DFT results

Task: estimate the r2SCAN+rVV10 result for an isolated Co adatom on Co-doped Cu(111) (25% substitution in the first layer) (remark: this method missed its lab check on metal adatoms; the added element's arrangement is assumed).
Answer: ΔE_ads from the free atom (negative = exothermic) -3.400 eV

Task: estimate the r2SCAN+rVV10 result for a single Co adatom on Ru(0001) under 1.5% of biaxial compression (remark: this method missed its lab check on metal adatoms).
Answer: ΔE_ads from the free atom (negative = exothermic) -3.973 eV